First-principles data

## short-circuited Mo(110)/Hf0.5Zr0.5O2(001)/Mo(110) capacitor with a polar Pca2_1 film, 8 cation planes thick, ordered alloy, bcc Mo strained to fit the film, abrupt single-domain model, polarization counted from cubic fluorite, with 1 O removed for each outermost cation at its top interface, polarized toward the top interface
r2SCAN+rVV10 results
remark: the same calculation in HSE06 missed its lab check
electron barrier (interface that the polarization points away from): 1.44 eV
electron barrier (interface that the polarization points toward): 0.43 eV
hole barrier (interface that the polarization points away from): 3.13 eV
hole barrier (interface that the polarization points toward): 4.15 eV

## a shorted capacitor of tetragonal (P4mm) BaTiO3 (001) between SrO-ended SrRuO3(001) electrodes, 13 cation planes thick, ending in TiO2, cubic perovskite SrRuO3 strained to fit the film, abrupt single-domain model
TASK on r2SCAN+rVV10 geometries results
remark: the same calculation in HSE06 missed its lab check
electron barrier (interface that the polarization points away from): 1.23 eV
electron barrier (interface that the polarization points toward): 0.62 eV
hole barrier (interface that the polarization points away from): 1.37 eV
hole barrier (interface that the polarization points toward): 1.97 eV

## a shorted capacitor of wurtzite AlN (0001) between V(110) electrodes, 8 cation planes thick, bcc V strained to fit the film, abrupt single-domain model
PBEsol on r2SCAN+rVV10 geometries results
remark: the same calculation in HSE06 missed its lab check
electron barrier (interface that the polarization points away from): 1.44 eV
electron barrier (interface that the polarization points toward): 2.41 eV
hole barrier (interface that the polarization points away from): 2.81 eV
hole barrier (interface that the polarization points toward): 1.84 eV

## thin-film AlN(0001) capacitor (wurtzite phase, SrO-terminated SrVO3(001) electrodes, short-circuited), 8 cation planes thick, cubic perovskite SrVO3 strained to fit the film, single domain
spin-polarized r2SCAN+rVV10 on geometries relaxed without spin results
remark: the same calculation in HSE06 missed its lab check; an electrode reconstructed; an interface reacted; sensitive to spin; a band edge is near the Fermi level in r2SCAN+rVV10, so carriers may spill into the film
electron barrier (interface that the polarization points away from): 4.59 eV
electron barrier (interface that the polarization points toward): -0.03 eV
hole barrier (interface that the polarization points away from): 0.18 eV
hole barrier (interface that the polarization points toward): 4.80 eV

## (0001)-oriented wurtzite AlN between short-circuited hafnium-terminated HfN(111) electrodes, 8 cation planes thick, rock-salt HfN strained to fit the film, abrupt single-domain model
HSE06 band edges on the r2SCAN+rVV10 line-up results
remark: this method missed its lab check
electron barrier (interface that the polarization points away from): 0.75 eV
electron barrier (interface that the polarization points toward): 2.39 eV
hole barrier (interface that the polarization points away from): 4.96 eV
hole barrier (interface that the polarization points toward): 3.32 eV

## short-circuited capacitor of tetragonal P4mm KNbO3(001) with TiC(001) electrodes, 16 cation planes thick, ending in NbO2 below and KO above, rock-salt TiC strained to fit the film, abrupt single-domain model, polarized away from the top interface
RPBE on r2SCAN+rVV10 geometries results
remark: the same calculation in HSE06 missed its lab check; the electrode is strained by up to 8.1%; sensitive to the k-mesh; carriers spilled into the film in r2SCAN+rVV10, so barriers and fields reflect a pinned band edge, not the interface
electron barrier (interface that the polarization points away from): 0.12 eV
electron barrier (interface that the polarization points toward): -0.47 eV
hole barrier (interface that the polarization points away from): 1.51 eV
hole barrier (interface that the polarization points toward): 2.10 eV

## a shorted capacitor of wurtzite Al0.75Y0.25N (0001) between Si-ended CoSi2(111) electrodes, 8 cation planes thick, ordered alloy with zigzag chains of the rarer cation, fluorite-type CoSi2 strained to fit the film, abrupt single-domain model
LDA on r2SCAN+rVV10 geometries results
remark: the same calculation in HSE06 missed its lab check; an electrode reconstructed
electron barrier (interface that the polarization points away from): 0.68 eV
electron barrier (interface that the polarization points toward): 1.18 eV
hole barrier (interface that the polarization points away from): 2.11 eV
hole barrier (interface that the polarization points toward): 1.62 eV

## metal–ferroelectric–metal stack (P4mm BaTiO3 (001) film, RuAl (001) electrodes with Ru termination, short-circuited), 17 cation planes thick, ending in TiO2, CsCl-type RuAl strained to fit the film, abrupt single-domain model
LDA on r2SCAN+rVV10 geometries results
remark: the same calculation in HSE06 missed its lab check; the electrode is strained by up to 5.9%; carriers spilled into the film in r2SCAN+rVV10, so barriers and fields reflect a pinned band edge, not the interface
electron barrier (interface that the polarization points away from): 0.42 eV
electron barrier (interface that the polarization points toward): -0.18 eV
hole barrier (interface that the polarization points away from): 1.34 eV
hole barrier (interface that the polarization points toward): 1.94 eV

## short-circuited Re(0001)/wurtzite GaN(0001)/Re(0001) capacitor, 8 cation planes thick, hcp Re strained to fit the film, abrupt single-domain model
PBEsol on r2SCAN+rVV10 geometries results
remark: the same calculation in HSE06 missed its lab check; a band edge may be pinned at the Fermi level; in GaN, electron barriers came out too high and hole barriers too low
electron barrier (interface that the polarization points away from): 0.10 eV
electron barrier (interface that the polarization points toward): 0.97 eV
hole barrier (interface that the polarization points away from): 1.79 eV
hole barrier (interface that the polarization points toward): 0.92 eV

## (0001)-oriented wurtzite GaN between short-circuited hafnium-terminated HfN(111) electrodes, 8 cation planes thick, rock-salt HfN strained to fit the film, single domain
PBEsol with a finer k-mesh on r2SCAN+rVV10 geometries results
remark: the same calculation in HSE06 missed its lab check; an interface reacted; a band edge is near the Fermi level in r2SCAN+rVV10, so carriers may spill into the film; in GaN, electron barriers came out too high and hole barriers too low
electron barrier (interface that the polarization points away from): 1.03 eV
electron barrier (interface that the polarization points toward): -0.11 eV
hole barrier (interface that the polarization points away from): 0.91 eV
hole barrier (interface that the polarization points toward): 2.05 eV

## a shorted capacitor of wurtzite Al0.67Sc0.33N (0001) between W(110) electrodes, 6 cation planes thick, ordered alloy with zigzag chains of the rarer cation, bcc W strained to fit the film, abrupt single-domain model
LDA on r2SCAN+rVV10 geometries results
remark: the same calculation in HSE06 missed its lab check; the film is so thin that its interfaces distort its middle
electron barrier (interface that the polarization points away from): 0.63 eV
electron barrier (interface that the polarization points toward): 1.18 eV
hole barrier (interface that the polarization points away from): 2.14 eV
hole barrier (interface that the polarization points toward): 1.59 eV

## short-circuited Al/PbZr0.5Ti0.5O3/Al heterostructure (tetragonal P4mm film, all layers (001)-oriented), 17 cation planes thick, ending in PbO, ordered alloy, fcc Al strained to fit the film, abrupt single-domain model
LDA on r2SCAN+rVV10 geometries results
remark: the same calculation in HSE06 missed its lab check; an electrode reconstructed; a band edge may be pinned at the Fermi level
electron barrier (interface that the polarization points away from): 0.86 eV
electron barrier (interface that the polarization points toward): 0.26 eV
hole barrier (interface that the polarization points away from): 1.49 eV
hole barrier (interface that the polarization points toward): 2.09 eV

## short-circuited Rh/BaTiO3/Rh heterostructure (tetragonal P4mm film, all layers (001)-oriented), 17 cation planes thick, ending in TiO2, fcc Rh strained to fit the film, abrupt single-domain model
RPBE on r2SCAN+rVV10 geometries results
remark: the same calculation in HSE06 missed its lab check; carriers spilled into the film in r2SCAN+rVV10, so barriers and fields reflect a pinned band edge, not the interface
electron barrier (interface that the polarization points away from): 0.27 eV
electron barrier (interface that the polarization points toward): -0.29 eV
hole barrier (interface that the polarization points away from): 1.62 eV
hole barrier (interface that the polarization points toward): 2.18 eV

## a shorted capacitor of tetragonal (P4mm) PbTiO3 (001) between SrO-ended SrRuO3(001) electrodes, 21 cation planes thick, ending in TiO2, cubic perovskite SrRuO3 strained to fit the film, abrupt single-domain model
RPBE on r2SCAN+rVV10 geometries results
remark: the same calculation in HSE06 missed its lab check; sensitive to spin; carriers spilled into the film in r2SCAN+rVV10, so barriers and fields reflect a pinned band edge, not the interface
electron barrier (interface that the polarization points away from): 1.30 eV
electron barrier (interface that the polarization points toward): -0.22 eV
hole barrier (interface that the polarization points away from): 0.38 eV
hole barrier (interface that the polarization points toward): 1.90 eV

## a shorted capacitor of polar (Pca21) Hf0.5Zr0.5O2 (001) between Ir(001) electrodes, 8 cation planes thick, ordered alloy, fcc Ir strained to fit the film, abrupt single-domain model, polarization counted from cubic fluorite
TASK on r2SCAN+rVV10 geometries results
remark: the same calculation in HSE06 missed its lab check; the electrode is strained by up to 7.4%; an electrode reconstructed
electron barrier (interface that the polarization points away from): 2.69 eV
electron barrier (interface that the polarization points toward): 3.23 eV
hole barrier (interface that the polarization points away from): 2.65 eV
hole barrier (interface that the polarization points toward): 2.11 eV

## (0001)-oriented wurtzite AlN between short-circuited vanadium-terminated VN(111) electrodes, 8 cation planes thick, rock-salt VN strained to fit the film, abrupt single-domain model
RPBE on r2SCAN+rVV10 geometries results
remark: the same calculation in HSE06 missed its lab check; the electrode is strained by up to 5.6%; an electrode reconstructed
electron barrier (interface that the polarization points away from): 1.33 eV
electron barrier (interface that the polarization points toward): 2.60 eV
hole barrier (interface that the polarization points away from): 3.05 eV
hole barrier (interface that the polarization points toward): 1.78 eV

## a shorted capacitor of wurtzite ZnO (0001) between Pd(111) electrodes, 8 cation planes thick, fcc Pd strained to fit the film, abrupt single-domain model
PBEsol on r2SCAN+rVV10 geometries results
remark: the same calculation in HSE06 missed its lab check; sensitive to spin; a band edge is near the Fermi level in r2SCAN+rVV10, so carriers may spill into the film
electron barrier (interface that the polarization points away from): -0.16 eV
electron barrier (interface that the polarization points toward): -0.01 eV
hole barrier (interface that the polarization points away from): 0.87 eV
hole barrier (interface that the polarization points toward): 0.72 eV

## a shorted capacitor of wurtzite AlN (0001) between Nb-ended NbN(111) electrodes, 8 cation planes thick, rock-salt NbN strained to fit the film, abrupt single-domain model
r2SCAN+rVV10 results
remark: the same calculation in HSE06 missed its lab check; an electrode reconstructed
electron barrier (interface that the polarization points away from): 2.78 eV
electron barrier (interface that the polarization points toward): 2.25 eV
hole barrier (interface that the polarization points away from): 2.14 eV
hole barrier (interface that the polarization points toward): 2.66 eV

## metal–ferroelectric–metal stack (P4mm PbTiO3 (001) film, RhAl (001) electrodes with Rh termination, short-circuited), 17 cation planes thick, ending in TiO2, CsCl-type RhAl strained to fit the film, abrupt single-domain model
TASK on r2SCAN+rVV10 geometries results
remark: the same calculation in HSE06 missed its lab check; the electrode is strained by up to 7.8%; carriers spilled into the film in r2SCAN+rVV10, so barriers and fields reflect a pinned band edge, not the interface
electron barrier (interface that the polarization points away from): 0.98 eV
electron barrier (interface that the polarization points toward): -0.32 eV
hole barrier (interface that the polarization points away from): 1.53 eV
hole barrier (interface that the polarization points toward): 2.83 eV

## shorted FeCAP made of (001)-oriented Pca21 Hf0.5Zr0.5O2 and (100)-oriented, oxygen-terminated IrO2 electrodes, 8 cation planes thick, ordered alloy, rutile IrO2 strained to fit the film, abrupt single-domain model, polarization counted from cubic fluorite
TASK on r2SCAN+rVV10 geometries results
remark: the same calculation in HSE06 missed its lab check; the film became distorted at an interface
electron barrier (interface that the polarization points away from): 4.16 eV
electron barrier (interface that the polarization points toward): 2.27 eV
hole barrier (interface that the polarization points away from): 1.16 eV
hole barrier (interface that the polarization points toward): 3.06 eV

## shorted FeCAP made of (001)-oriented Pca21 HfO2 and (111)-oriented, nitrogen-terminated VN electrodes, 8 cation planes thick, rock-salt VN strained to fit the film, abrupt single-domain model, polarization counted from cubic fluorite
RPBE on r2SCAN+rVV10 geometries results
remark: the same calculation in HSE06 missed its lab check; an electrode reconstructed
electron barrier (interface that the polarization points away from): 2.39 eV
electron barrier (interface that the polarization points toward): 3.85 eV
hole barrier (interface that the polarization points away from): 2.28 eV
hole barrier (interface that the polarization points toward): 0.82 eV

## short-circuited IrAl(110)/ZrO2(001)/IrAl(110) capacitor with a ferroelectric Pca2_1 film, 8 cation planes thick, CsCl-type IrAl strained to fit the film, abrupt single-domain model, polarization counted from cubic fluorite
TASK on r2SCAN+rVV10 geometries results
remark: the same calculation in HSE06 missed its lab check; sensitive to the k-mesh
electron barrier (interface that the polarization points away from): 2.31 eV
electron barrier (interface that the polarization points toward): 2.44 eV
hole barrier (interface that the polarization points away from): 2.82 eV
hole barrier (interface that the polarization points toward): 2.69 eV

## shorted MIM capacitor with a wurtzite AlN(0001) dielectric and Pt(111) electrodes, 8 cation planes thick, fcc Pt strained to fit the film, abrupt single-domain model
LDA on r2SCAN+rVV10 geometries results
remark: the same calculation in HSE06 missed its lab check; an electrode reconstructed
electron barrier (interface that the polarization points away from): 3.09 eV
electron barrier (interface that the polarization points toward): 3.03 eV
hole barrier (interface that the polarization points away from): 1.23 eV
hole barrier (interface that the polarization points toward): 1.29 eV

## a shorted capacitor of polar (Pca21) Hf0.5Zr0.5O2 (001) between Pt(111) electrodes, 8 cation planes thick, ordered alloy, fcc Pt strained to fit the film, abrupt single-domain model, polarization counted from cubic fluorite
PBEsol in Quantum ESPRESSO on r2SCAN+rVV10 geometries results
remark: the same calculation in HSE06 missed its lab check; the electrode is strained by up to 5.7%; an electrode reconstructed
electron barrier (interface that the polarization points away from): 2.47 eV
electron barrier (interface that the polarization points toward): 2.60 eV
hole barrier (interface that the polarization points away from): 1.57 eV
hole barrier (interface that the polarization points toward): 1.44 eV

## tetragonal (P4mm) KNbO3(001) sandwiched between RuO2-terminated SrRuO3(001) electrodes under short-circuit conditions, 17 cation planes thick, ending in KO, cubic perovskite SrRuO3 strained to fit the film, abrupt single-domain model
spin-polarized r2SCAN+rVV10 on geometries relaxed without spin results
remark: the same calculation in HSE06 missed its lab check; sensitive to spin
electron barrier (interface that the polarization points away from): 1.08 eV
electron barrier (interface that the polarization points toward): 0.24 eV
hole barrier (interface that the polarization points away from): 0.90 eV
hole barrier (interface that the polarization points toward): 1.73 eV

## short-circuited Zr(0001)/wurtzite Al0.67Sc0.33N(0001)/Zr(0001) capacitor, 8 cation planes thick, ordered alloy with zigzag chains of the rarer cation, hcp Zr strained to fit the film, single domain
LDA on r2SCAN+rVV10 geometries results
remark: the same calculation in HSE06 missed its lab check; an interface reacted; a band edge may be pinned at the Fermi level
electron barrier (interface that the polarization points away from): 0.14 eV
electron barrier (interface that the polarization points toward): 0.20 eV
hole barrier (interface that the polarization points away from): 2.56 eV
hole barrier (interface that the polarization points toward): 2.50 eV

## shorted MIM capacitor with a wurtzite Al0.67Sc0.33N(0001) dielectric and Pt(111) electrodes, 8 cation planes thick, ordered alloy with zigzag chains of the rarer cation, fcc Pt strained to fit the film, abrupt single-domain model, with Si in place of all the outermost cations at its top interface, polarized away from the top interface
TASK on r2SCAN+rVV10 geometries results
remark: the same calculation in HSE06 missed its lab check
electron barrier (interface that the polarization points away from): 2.24 eV
electron barrier (interface that the polarization points toward): 2.62 eV
hole barrier (interface that the polarization points away from): 1.59 eV
hole barrier (interface that the polarization points toward): 1.21 eV

## short-circuited Ru(0001)/Hf0.5Zr0.5O2(001)/Ru(0001) capacitor with a polar Pca2_1 film, 8 cation planes thick, ordered alloy, hcp Ru strained to fit the film, abrupt single-domain model, polarization counted from cubic fluorite
RPBE on r2SCAN+rVV10 geometries results
remark: the same calculation in HSE06 missed its lab check; the electrode is strained by up to 5.9%
electron barrier (interface that the polarization points away from): 1.92 eV
electron barrier (interface that the polarization points toward): 2.11 eV
hole barrier (interface that the polarization points away from): 2.25 eV
hole barrier (interface that the polarization points toward): 2.05 eV

## wurtzite GaN(0001) capacitor with shorted WSi2(110) electrodes, 8 cation planes thick, tetragonal WSi2 strained to fit the film, abrupt single-domain model
RPBE on r2SCAN+rVV10 geometries results
remark: the same calculation in HSE06 missed its lab check; the electrode is strained by up to 6.1%; an electrode reconstructed; in GaN, electron barriers came out too high and hole barriers too low
electron barrier (interface that the polarization points away from): 0.34 eV
electron barrier (interface that the polarization points toward): 1.20 eV
hole barrier (interface that the polarization points away from): 1.66 eV
hole barrier (interface that the polarization points toward): 0.80 eV

## a shorted capacitor of polar (Pca21) Hf0.5Zr0.5O2 (001) between VN(110) electrodes, 8 cation planes thick, ordered alloy, rock-salt VN strained to fit the film, single domain, polarization counted from cubic fluorite
r2SCAN+rVV10 results
remark: the same calculation in HSE06 missed its lab check; the electrode is strained by up to 6.4%; an electrode reconstructed; an interface reacted
electron barrier (interface that the polarization points away from): 1.91 eV
electron barrier (interface that the polarization points toward): 1.58 eV
hole barrier (interface that the polarization points away from): 2.71 eV
hole barrier (interface that the polarization points toward): 3.04 eV

## a shorted capacitor of tetragonal (P4mm) PbTiO3 (001) between SrO-ended SrIrO3(001) electrodes, 17 cation planes thick, ending in TiO2, cubic perovskite SrIrO3 strained to fit the film, abrupt single-domain model
LDA on r2SCAN+rVV10 geometries results
remark: the same calculation in HSE06 missed its lab check; carriers spilled into the film in r2SCAN+rVV10, so barriers and fields reflect a pinned band edge, not the interface
electron barrier (interface that the polarization points away from): 1.01 eV
electron barrier (interface that the polarization points toward): -0.21 eV
hole barrier (interface that the polarization points away from): 0.54 eV
hole barrier (interface that the polarization points toward): 1.76 eV

## short-circuited Pt/KNbO3/Pt heterostructure (tetragonal P4mm film, all layers (001)-oriented), 17 cation planes thick, ending in NbO2, fcc Pt strained to fit the film, abrupt single-domain model
PBEsol on r2SCAN+rVV10 geometries results
remark: the same calculation in HSE06 missed its lab check; sensitive to the k-mesh; carriers spilled into the film in r2SCAN+rVV10, so barriers and fields reflect a pinned band edge, not the interface
electron barrier (interface that the polarization points away from): -0.02 eV
electron barrier (interface that the polarization points toward): -0.49 eV
hole barrier (interface that the polarization points away from): 1.57 eV
hole barrier (interface that the polarization points toward): 2.04 eV